orthorhombic V2CrGa (Ama2) was studied in r²SCAN, where its net magnetic moment equals 0.1 μB per atom. tetragonal FeNiGa2 (P4/mmm) was studied in r²SCAN, where its net magnetic moment equals 0.6 μB per atom. Within r²SCAN, monoclinic TiTa8W2 (C2/m) is found to have a net magnetic moment of 0.0 μB per atom. TlEu2Br6 (P-31m) was studied in r2SCAN+rVV10, where its net magnetic moment equals 1.4 μB per atom. Y5Co2Sb (Fmmm) was studied in r²SCAN, where its net magnetic moment equals 0.0 μB per atom. Within r²SCAN, V3As2 (P4/m) is found to have a net magnetic moment of 0.2 μB per atom. monoclinic Ca2NiNb2O8 (C2/c) was studied in r2SCAN+U, where its net magnetic moment equals 0.2 μB per atom. Within r2SCAN+rVV10, triclinic CsTcH2Br8 (P-1) is found to have a net magnetic moment of 0.0 μB per atom. Cu2Sc2O5 (Pna21) was studied in r²SCAN, where its net magnetic moment equals 0.0 μB per atom. Within r²SCAN, rhombohedral Li4UPu3Se8 (R-3m) is found to have a net magnetic moment of 1.1 μB per atom. K3Ac2PuSe6 (C2/m) was studied in r2SCAN+rVV10, where its net magnetic moment equals 0.4 μB per atom. monoclinic Hf2CoCu (P21/m) was studied in r²SCAN, where its net magnetic moment equals 0.0 μB per atom.